Simulation summary

Formula & Space group & Case & Functional & Remark & Result & experiment \\
\hline
W$_9$V$_2$Nb & Immm & - & OFR2 & doubtful: the average over energy may be far from the value at the Fermi level itself, and can even change the other way & mean density of states in a window of roughly ±0.4 eV centred on E$_F$ 0.453 states/eV per atom & - \\
ZnLiRbS$_2$ & I$\bar{4}$m2 & - & HSE06 hybrid DFT & doubtful & harmonic average of the effective mass of holes over crystal directions 0.860 m0 & - \\
Pt$_2$SnSTe$_5$ & Cm & - & r2SCAN+D3(BJ) & - & volumetric mass density 8.340 g/cm³; average nearest-neighbour interatomic distance 2.642 Å; lattice constant a 20.70 Å; unit cell dimension b 3.999 Å; unit cell dimension c 5.671 Å; cell angle beta (conventional cell) 90.27 degrees & - \\
BaTa4O6 & P4/mmm & K substituting for Ba, 1 in 4 & HSE06 hybrid DFT & doubtful: it includes the strain energy of another functional's geometry & substitution energy 1.39 eV & - \\
Cu$_5$Co$_2$ & Immm & - & DFT (PBEsol) & - & bulk elastic modulus 183 GPa & - \\
Rh$_7$Ir$_2$ & P$\bar{3}$1m & iron on the iridium site, site fraction 1/6 & HSE06 hybrid DFT & doubtful: it includes the strain energy of another functional's geometry & substitution energy -0.54 eV & - \\
CaPdAuAg & I-4m2 & - & r2SCAN meta-GGA & - & enthalpy of formation -0.49 eV per atom & - \\
ZnNi$_4$ & - & thin film exposing the (110) face, around 12 Å thick, {210} surface in the parent cubic setting & HISS & doubtful & workfunction 3.98 eV & - \\
BiAu (110) & Fm$\bar{3}$m & film 14.4 angstroms in thickness & r2SCAN meta-GGA & - & specific surface energy 0.55 J m⁻² & - \\
2H-CuScO$_2$ & - & - & GW (G0W0 from HSE06) & - & theoretical widest gap in the density of states around E$_F$ 3.941 eV; theoretical energy gap between occupied and unoccupied states 3.941 eV & CuScO2 (phase not stated): optical gap = 3.3 eV \\
IrFe$_2$Zr$_3$ (110) & P4/mmm & film 9.0 angstroms in thickness & DFT (PBEsol) & - & net magnetization 0.04 μB/atom & - \\
Nb$_3$Ti$_3$Si$_4$ & Amm2 & - & r2SCAN meta-GGA & - & mean density of states in a window of roughly ±0.4 eV centred on E$_F$ 0.371 states/eV per atom & - \\